Calculated properties

* low-density a-InGaZnO4 (ρ = 5.24 g/cm³), O atom (bonded to 1 In, 1 Ga and 1 Zn at 1.96 to 2.03 Å), undefected host, quenched structure no. 2: r2SCAN with semicore states (remark: such values missed their lab check; a learned potential made the glass) ¹⁷O QCC (C_Q) -3.74 MHz